| formula | symmetry | case | functional | remark | maximum zone-center phonon frequency (no LO-TO splitting) [cm⁻¹] |
|---|---|---|---|---|---|
| hcp Tl | - | - | PBEsol | doubtful: the k-mesh, or the interpolation on it, may be too coarse; without LO-TO splitting | 88 |
| half-Heusler NbFeSb | - | - | r²SCAN | without LO-TO splitting | 266 |
| CSi3 | No. 156 | +0.5% uniaxial strain along [0001] | PET-OMAD-S (machine-learned potential) | without LO-TO splitting | 690 |
| PbTi2SnO6 (lead titanium tin oxide) | No. 225 | - | PBEsol | without LO-TO splitting | 807 |
| hcp Al | No. 194 | +1% biaxial strain in the (0001) plane, other dimensions held | PBE | without LO-TO splitting | 296 |
| Ba3NAs | No. 221 | +1% uniaxial strain along [111], other dimensions held | PBEsol | without LO-TO splitting | 117 |
| PbSiGe2 | No. 115 | - | PET-OMAD-S (machine-learned potential) | without LO-TO splitting | 346 |
| Ge3Si5 | No. 38 | +4.5% biaxial strain in the (001) plane | CHGNet 0.3.0 (machine-learned potential) | without LO-TO splitting | 379 |